The band of the antisymmetric C-H stretch of CH3 bonded to N (the higher in wavenumber of 2 such; 6 modes per cell) at the reacting site after the step Zr-O-H* + Hf(NMe2)4 → Zr-O-Hf(NMe2)3* + HNMe2 (earlier: ZrCl4 binds at O-H and loses Cl as HCl, then H2O replaces the grafted group's Cl with OH, releasing HCl (three times)) on low-cristobalite SiO₂(101) (single-silanol coverage: 4.9 nm⁻²) (1.6 nm² cell) was studied in r²SCAN+rVV10 (remark: such values missed their lab check in r2SCAN+rVV10; the product may have lower forms), where its ν̃_harm of the band's lowest-wavenumber component equals 3023 cm⁻¹ and its maximum harmonic wavenumber among the band's modes equals 3095 cm⁻¹. Within HSE06-D3(BJ) on r²SCAN+rVV10 geometries, unsupported single-layer h-BN containing one B monovacancy (V_B) with a single H atom on it (remark: barely checked against measurements) is found to have an energy released on binding the free atom at its most stable site of 5.15 eV, an E(adsorbed) − E(sheet) − ½E(H₂), deepest site of -2.89 eV and a deepest-site energy with respect to the adsorbed atom on the undefected layer of -5.12 eV.